{"compound": "Nb2VN3", "space_group": "Cm", "system": "-1.2% uniaxial strain along [100]", "method": "DFT (r2SCAN)", "longest center-to-vertex distance in the N coordination polyhedron [Å]": 2.226, "mean transverse strain ε_trans [%]": 0.286}
{"compound": "Au1 Fe1 Pd2", "space_group": "P4/mmm", "system": "ferromagnetic alignment", "method": "AM05", "net magnetic moment μ [μB per atom]": 0.90}
{"compound": "CoNi3Ge2", "space_group": "P3m1", "method": "PET-OMat-S (machine-learned potential)", "G_VRH [GPa]": 47.76, "Young's modulus (Voigt–Reuss–Hill average) [GPa]": 131.6, "second-order elastic constant C11 [GPa]": 281.6, "second-order elastic constant C12 [GPa]": 197.2, "second-order elastic constant C13 [GPa]": 101.8, "second-order elastic constant C33 [GPa]": 271.6}
{"compound": "Au2 In1 La4 Rh1", "space_group": "R-3m", "method": "MACE-MPA-0 (machine-learned potential)", "remark": "without LO-TO splitting", "ω_max(Γ) [cm^-1]": 105}
{"compound": "Al1 Co2 Rh2 Ti2 Zn1", "space_group": "P4mm", "method": "HSE03", "net magnetic moment μ [μB per atom]": 0.14}
{"compound": "Cs2 H6 Si1", "space_group": "Fm-3m", "system": "[001] axis strained uniaxially by -1%", "method": "GAM", "remark": "doubtful", "hole conductivity effective mass (directional harmonic mean) [m₀]": 1.960}
{"compound": "Co2 Pd1 Sn4", "space_group": "C2/m", "system": "+1.6% (100) biaxial strain", "method": "hybrid DFT (HSE06)", "V/N [A^3/atom]": 18.6}
{"compound": "Ba1 I6 Sr1 Tl2", "space_group": "R3", "system": "[0001] axis strained uniaxially by +3%", "method": "DFT (r2SCAN)", "hole conductivity effective mass (directional harmonic mean) [m₀]": 0.924, "median photon energy hν for optical transitions [eV]": 6.231, "E(ε) − E(0) [meV atom⁻¹]": 0.840, "uniaxial stress σ (positive in tension) [GPa]": 0.198}